DFT results

At the DFT (PBEsol) level, interstitial O in a stack of amorphous HfO2 between Ru(0001) electrodes (2.2 Å from the electrode's outer plane at interface 1, 10.5×10¹³ per cm²) (remark: one site in one model; includes a wider rearrangement of the stack; not checked against measurements) shows an E^f at EF of the metal electrode, vs. O2 molecules of -3.62 eV. According to r2SCAN meta-GGA, N_O in the W(110)/a-HfO2/W(110) stack (1.1 Å from the outermost atomic plane of the electrode at interface 1, coordinated by 1 Hf and 3 W, 8.8×10¹³ cm⁻²) (remark: one site in one model; not checked against measurements) has a formation energy at the metal gate Fermi level, chemical potentials from N2 and O2 molecules of 1.81 eV. At the HSE06 hybrid DFT level, C on O's site in a stack of amorphous HfO2 between TaN(001) electrodes with 4.8 more O per nm² (2.0 Å from the outermost atomic plane of the electrode at interface 1, coordinated by 2 Hf and 1 Ta, 8.0×10¹³ cm⁻²) (remark: one site in one model; not checked against measurements) shows a formation energy E_form at the metal electrode's Fermi level (chemical potentials from graphite and the O2 molecule) of 5.60 eV. According to LAK, La on Si's site in a stack of amorphous SiO2 between Mo(110) electrodes with 1.8 more O per nm² (interface 1, a-SiO2 side, 3.9 Å from the electrode's surface plane, site bonded to 4 O, 8.9×10¹³ /cm²) (remark: one site in one model; the defect moves or rebonds away from this site; includes a wider rearrangement of the stack; not checked against measurements) has a formation energy at the electrode's Fermi level (against double hcp La and Si) of -4.76 eV. According to HSE06 hybrid DFT, Al on N's site in a stack of monoclinic ZrO2(010) between TiN(001) electrodes with 5.5 more O per nm² (2.0 Å from the electrode's outer plane at interface 1, at a site bonded to 5 Ti, 9.2×10¹³ per cm²) (remark: one site in one model; the defect moves or rebonds away from this site; includes another atom's leaving its site; a hybrid's energy for a metal is a doubtful reference; not checked against measurements) has a formation energy at the electrode's Fermi level (against fcc Al and N2 molecules) of -2.64 eV. According to LAK, N at O's lattice site in an m-HfO2(010) stack between TiN(001) electrodes (in monoclinic HfO2, 10.0 Å from the outermost electrode layer at interface 1, site with 3 Hf nearest neighbours, areal density 9.4×10¹³ cm⁻²) (remark: one site in one model; not checked against measurements) has a formation energy at the metal gate Fermi level, chemical potentials from N2 and O2 molecules of 3.26 eV. According to HSE06 hybrid DFT, interstitial-type O defect in an electrode/dielectric/electrode stack of TiN(001) and amorphous Ta2O5 with 5.2 more O per square nanometre (d = 1.8 Å from the electrode's outermost plane, interface 2, 8.6×10¹³ cm^-2) (remark: one site in one model; includes another atom's leaving its site; not checked against measurements) has an E^f at EF of the metal electrode, vs. O2 molecules of -2.74 eV. At the DFT (PBEsol) level, interstitial O in a stack of amorphous Al2O3 between TaN(001) electrodes with 4.8 more O per nm² (1.7 Å from the electrode's outer plane at interface 1, 8.0×10¹³ per cm²) (remark: one site in one model; not checked against measurements) shows an E^f at EF of the metal electrode, vs. O2 molecules of -2.69 eV. According to DFT (PBEsol), aluminum on hafnium's site in a stack of monoclinic HfO2(010) sandwiched between Pt(111) electrodes (in monoclinic HfO2, 3.1 Å from the outermost electrode layer at interface 1, site with 7 O nearest neighbours, areal density 9.4×10¹³ cm⁻²) (remark: one site in one model; the defect moves or rebonds away from this site; not checked against measurements) has a ΔHf at the electrode Fermi level vs. fcc Al and hcp Hf of 2.19 eV. According to HSE06 hybrid DFT, La in place of Hf in a stack of (001) monoclinic HfO2 between (001) Ti3AlC electrodes (in monoclinic HfO2, 8.3 Å from the outermost electrode layer at interface 2, site with 7 O nearest neighbours, areal density 7.5×10¹³ cm⁻²) (remark: one site in one model; run without spin; a hybrid's energy for a metal is a doubtful reference; not checked against measurements) has a formation energy at the electrode Fermi level, referenced to dhcp La and hcp Hf of 0.19 eV. According to r2SCAN meta-GGA, single missing O atom in a stack of amorphous Al2O3 between two Mo(110) electrodes (interface 2, a-Al2O3 side, 7.3 Å from the electrode's surface plane, site bonded to 3 Al, 8.9×10¹³ /cm²) (remark: one site in one model; not checked against measurements) has an E^f at EF of the metal electrode, vs. O2 molecules of 6.14 eV, an oxygen scavenging energy of this site, with the O ending as an interstitial in the electrode interior (negative = favorable) of 5.39 eV and an energy cost of taking O from this site to the nearer interface (negative = energy gain) of 2.25 eV. At the HSE06 hybrid DFT level, H on O's site in a stack of orthorhombic Hf0.5Zr0.5O2 between TiN(111) electrodes with 5.6 more O per nm² (1.2 Å from the electrode's outer plane at interface 2, at a site bonded to 3 Ti + 1 Zr, 6.3×10¹³ per cm²) (remark: one site in one model; run without spin; not checked against measurements) shows a formation energy at the metal gate Fermi level, chemical potentials from H2 and O2 molecules of 5.04 eV.